Task: estimate the r²SCAN result for CaHfV₂O₈ (I-4m2).
Answer: maximum polar LO phonon wavenumber 981 1/cm

Task: estimate the r²SCAN result for Ag₃PO₄ (R3c).
Answer: maximum polar LO phonon wavenumber 1030 1/cm

Task: estimate the r²SCAN result for AgGaOS (P2₁/c) (remark: has imaginary modes).
Answer: maximum polar LO phonon wavenumber 687 1/cm

Q: What does r²SCAN give for scheelite-type AgTcO₄ (I4₁/a)?
A: The maximum polar LO phonon wavenumber is 918 1/cm.

Q: What does r2SCAN and HSE06 give for Na₃OsO₄(OH)₂ (P2₁/m)?
A: The maximum polar LO phonon wavenumber is 3589 1/cm.

Task: estimate the r²SCAN result for BiInF₆ (R-3).
Answer: maximum polar LO phonon wavenumber 541 1/cm

Q: What does r2SCAN+U and HSE06 give for VP₂O₇ (C2/c)?
A: The maximum polar LO phonon wavenumber is 1366 1/cm.

Q: What does r2SCAN and r2SCAN+rVV10 give for BaV₂O₂F₈ (P-1)?
A: The maximum polar LO phonon wavenumber is 1122 1/cm.

Task: estimate the r²SCAN result for ScP5 (P21/m).
Answer: maximum polar LO phonon wavenumber 488 1/cm

Task: estimate the r2SCAN and r2SCAN+rVV10 result for trigonal HfMo₂O₈ (P-31c) (remark: has imaginary modes).
Answer: maximum polar LO phonon wavenumber 1028 1/cm

Q: What does r2SCAN and HSE06 give for Sm3MnAlS7 (P63)?
A: The maximum polar LO phonon wavenumber is 496 1/cm.

Task: estimate the r²SCAN result for Al17O21N3 (P1).
Answer: maximum polar LO phonon wavenumber 984 1/cm

Q: What does r²SCAN give for K₃B₃O₄(OH)₄·2H₂O (Cmc2₁)?
A: The maximum polar LO phonon wavenumber is 3509 1/cm.

Task: estimate the r2SCAN+U and HSE06 result for NiMnTeO₆ (P4₂nm).
Answer: maximum polar LO phonon wavenumber 774 1/cm

Q: What does r²SCAN give for K₂SrP₄O₁₂ (I-4)?
A: The maximum polar LO phonon wavenumber is 1329 1/cm.

Task: estimate the r2SCAN and HSE06 result for GdBO₃ (C2/c).
Answer: maximum polar LO phonon wavenumber 1186 1/cm

Task: estimate the r²SCAN result for TlClO₃ (R3m).
Answer: maximum polar LO phonon wavenumber 994 1/cm

Task: estimate the r²SCAN result for Cu2CdGeSe2S2 (Fmm2).
Answer: maximum polar LO phonon wavenumber 356 1/cm

Q: What does r2SCAN+U and HSE06 give for Ba3Mo2O2(PO4)4 (P-1)?
A: The maximum polar LO phonon wavenumber is 1173 1/cm.

Task: estimate the r²SCAN result for BiHfTaO₆ (P-31c).
Answer: maximum polar LO phonon wavenumber 676 1/cm

Task: estimate the r2SCAN and r2SCAN+rVV10 result for Rb₂SiS₃ (C2/m).
Answer: maximum polar LO phonon wavenumber 626 1/cm

Task: estimate the r2SCAN+U and HSE06 result for Sr₆BiFe(BO₃)₆ (R-3).
Answer: maximum polar LO phonon wavenumber 1352 1/cm

Task: estimate the r2SCAN+U and HSE06 result for MnSn(PO4)2 (P21/m).
Answer: maximum polar LO phonon wavenumber 1285 1/cm

Q: What does r2SCAN+U and HSE06 give for Pr₂NiZrO₆ (P2₁/c)?
A: The maximum polar LO phonon wavenumber is 651 1/cm.

Q: What does r2SCAN and r2SCAN+rVV10 give for GaGeAsS (P3m1)?
A: The maximum polar LO phonon wavenumber is 336 1/cm.

Q: What does r2SCAN and r2SCAN+rVV10 give for HfSnO3 (R-3)?
A: The maximum polar LO phonon wavenumber is 668 1/cm.

Q: What does r2SCAN and HSE06 give for ZnRuTaO₆ (P4₂nm)?
A: The maximum polar LO phonon wavenumber is 848 1/cm.

Task: estimate the r2SCAN+U+rVV10 and HSE06 result for CsTiBr₃ (C2/m).
Answer: maximum polar LO phonon wavenumber 257 1/cm

Q: What does r²SCAN give for LaSc(BO₃)₂ (R-3)?
A: The maximum polar LO phonon wavenumber is 1372 1/cm.

Q: What does r²SCAN give for bixbyite In2O3 (Ia-3)?
A: The maximum polar LO phonon wavenumber is 614 1/cm.

Q: What does r²SCAN give for ferroelectric CsH₂AsO₄?
A: The maximum polar LO phonon wavenumber is 2663 1/cm.

Q: What does r2SCAN and r2SCAN+rVV10 give for Rb₂LiVS₄ (Fddd)?
A: The maximum polar LO phonon wavenumber is 524 1/cm.